First-principles data

r2SCAN+rVV10 run on Ba2ScInS5 [Cmc21] finished: splitting of the top two valence bands = 0.00 eV
r2SCAN run on Sc4MgIr2Cu [R-3m] finished: average interband contribution to Im(ε) in the 800–2500 nm range = 29
r2SCAN run on SrPdF6 [R-3] finished: splitting of the top two valence bands = 0.13 eV
r2SCAN+rVV10 run on C28H8F10S4 [P-1] finished: bulk/shear modulus ratio = 2.62, P-wave velocity VP = 3.61 km/s, shear-wave speed cs = 1.82 km/s, average elastic wave velocity vm = 2.04 km/s, θD = 270 K, theoretical minimum κL = 0.80 W/(m K)